DFT results

Q: What does GGA-PBEsol give for ordered Mg₀.₄Cd₀.₆Te (space group R3m, rhombohedral)?
A: The volume is 33.9 Å³/atom.

Experimentally, unstrained BaTiO3 (tetragonal, P4mm) has a smallest direct gap of 3.05 eV (single crystal, 298 K, from k^2 extrapolation, optical absorption edge).
Q: What does HSE03 give for BaTiO3 (space group Amm2) (-1% biaxial strain in the (001) plane)?
A: The calculated smallest direct gap is 4.037 eV.